First-principles data

We ran PBEsol on Sc2AlN3 in Immm and found that its lattice constant a is 3.061 Å, its unit cell dimension b is 4.419 Å and its lattice constant c is 9.157 Å.
We ran PBE on the point defect Si_As in barium manganese arsenide in I4/mmm (1/10 substitution) (remark: not the ground state) and found that its lattice constant a is 3.905 Å, its lattice constant c is 13.44 Å, its ⟨d_NN⟩ (dopant site, 4-fold coordination) is 2.353 Å and its per-atom volume change ΔV/V_0 is -0.059 %.
When the point defect Cu_Zn (site 6 of 6) in 18R-zinc sulfide in R3m (16.7% Cu substitution) is calculated with PBEsol, the lattice constant a is 3.756 Å, the lattice constant c is 55.48 Å, the ⟨d_NN⟩ (dopant site, 4-fold coordination) is 2.269 Å and the per-atom volume change ΔV/V_0 is -2.213 %.
We ran r2SCAN on BaPbHf2O6 in P4/mmm and found that its lattice constant a is 5.875 Å, its lattice constant c is 4.156 Å, its ρ is 9.233 g/cm3, its average nearest-neighbor distance is 2.249 Å and its mean interatomic distance between hafnium and its 6 nearest neighbouring atoms is 2.077 Å.